DFT results

compound  symmetry  theory  CBM effective mass [m0]
LaAsO3  R3m  r²SCAN  1.01
Mg4BrClI6  Cm  r²SCAN+D3(BJ)-ATM  0.48
Ag$_{2}$InBiCl$_{6}$  #146  GGA-PBEsol  1.90
Y$_{2}$BiSbSe$_{6}$  #6  r²SCAN  0.62